According to DFT-PBEsol, trigonal ZrVMo₂N₄ [P3m1, #156] has a density of states within about 0.2 eV of the Fermi level of 0.452 states/eV per atom. At the DFT (LDA) level, monoclinic Ni₂ZnSi₂ [C2/m, #12] shows a density of states within about 0.2 eV of the Fermi level of 0.309 states/eV per atom. According to DFT-PBEsol, tetragonal Ba₂HfO₄ [I4/mmm, #139] (ε_biax = -1% in the (110) plane) (remark: without LO-TO splitting) has a highest zone-center phonon of 561 cm⁻¹. At the DFT-HSE06 level, rhombohedral CaZnCdTeO₆ [R3, #146] shows a formation energy of -1.64 eV per atom. At the HSE06+D3 level, C10H14MgN4O8 [P-1] (at 3 GPa) shows a calculated smallest direct gap of 4.680 eV. At the DFT-r2SCAN level, monoclinic ordered In₁.₅Al₀.₅NP [Cm, #8] shows a density of states within about 0.2 eV of the Fermi level of 0.062 states/eV per atom. At the GW (G0W0 from PBEsol) level, Ca2SnGeO6 [I4/m] shows a calculated smallest direct gap of 3.988 eV and a median energy of the optical transitions of 10.84 eV. At the DFT (LDA) level, PbZn2O3 [Immm] shows a volume of 12.1 Å³ per atom. At the PET-OMAD-S (machine-learned potential) level, tetragonal Hg₂GeSe₄ [I4̄2m, #121] shows a formation energy of -0.22 eV per atom. At the DFT-PBEsol level, tetragonal Zr₂GeP₃ [P4̄m2, #115] shows a formation energy of -0.99 eV per atom. At the DFT-HSE06 level, orthorhombic ordered Ga₀.₂₅Sc₀.₇₅N [Imm2, #44] shows a calculated band gap of 2.35 eV. According to DFT-r2SCAN, Zr3Co2Cu [P4/mmm] (+1% biaxial strain in the (001) plane, other dimensions held) has a density of states within about 0.2 eV of the Fermi level of 0.924 states/eV per atom, an energy relative to the unstrained cell of 3.024 meV/atom and a mean in-plane stress, positive in tension of 3.207 GPa.